Computed values

Compound & Symmetry & Case & Theory & Remark & Result \\
\hline
YIr2GaSi & P4/nmm & - & HSE06 & - & mean density of states in a window of roughly ±0.4 eV centred on EF 0.411 states/eV per atom \\
Pb2AsI & R3m & neutral As-on-Pb antisite (3-fold site), 28-atom cell & r²SCAN & - & mean density of states in a window of roughly ±0.4 eV centred on EF 0.175 states/eV per atom \\
TaMo2S6 (tantalum molybdenum sulfide) & - & sheet & PBEsol & - & mean density of states in a window of roughly ±0.4 eV centred on EF 0.321 states/eV per atom \\
YCuZn & P31m & - & SOGGA & - & mean density of states in a window of roughly ±0.4 eV centred on EF 0.704 states/eV per atom \\
Fe11Si5 (iron silicide) & Pm-3m, no. 221 & tin-for-iron substitution (next to 8 Fe), 4.55% Sn doping & r²SCAN & - & mean density of states in a window of roughly ±0.4 eV centred on EF 0.602 states/eV per atom; near-EF spin polarization 22.61 %; total spin moment per cell 21.21 μ_B; largest on-site spin moment 2.920 μ_B \\
CN4NbTa4 & P3m1, no. 156 & - & LAK & - & mean density of states in a window of roughly ±0.4 eV centred on EF 0.298 states/eV per atom \\
PdTa2Te6 & C2/m & neutral Pd-on-Te antisite (site 3 of 3), 27-atom cell & r2SCAN+rVV10 & - & mean density of states in a window of roughly ±0.4 eV centred on EF 0.328 states/eV per atom \\
intermetallic TiIrRhGa & I-4m2, no. 119 & zirconium-for-titanium substitution, 1 in every 8 substituted & r²SCAN & - & mean density of states in a window of roughly ±0.4 eV centred on EF 0.271 states/eV per atom \\
intermetallic Hf2Pd & Fd-3m, no. 227 & - & HSE06 & doubtful: the k-mesh, or the interpolation on it, may be too coarse & mean density of states in a window of roughly ±0.4 eV centred on EF 0.527 states/eV per atom \\
Ti2TaNbC2 (titanium tantalum niobium carbide) & P3m1, no. 156 & hafnium-for-tantalum substitution (site 1 of 2), 25% Hf doping & MS-B86bl & - & mean density of states in a window of roughly ±0.4 eV centred on EF 0.732 states/eV per atom \\
mitrofanovite Pt3Te4 & - & scandium-for-platinum substitution (next to 3 Pt and 3 Te), 1 in every 12 substituted & PBEsol & - & mean density of states in a window of roughly ±0.4 eV centred on EF 0.394 states/eV per atom \\
Zr3IrN (zirconium iridium nitride) & Cmcm, no. 63 & neutral zirconium vacancy (15-fold site), simulation box of 30 atoms & PBEsol & - & mean density of states in a window of roughly ±0.4 eV centred on EF 0.689 states/eV per atom \\